Computed values

monoclinic hafnium dioxide, Mg-S pair (Mg$_{Hf}$–S$_{O}$), charge +1, spin 1/2, on the O site with 3 Hf at a mean 2.08 Å, about C1 symmetry, nucleus: Mg with 6 O at 2.00 to 2.47 Å and 1 S at 2.43 Å, part of the defect, 2.43 Å from the atom with the most spin
functional: PBEsol on HSE06 geometries
remark: this charge is never the stable one
net spin on the atom (in its Voronoi cell): 0.000 electrons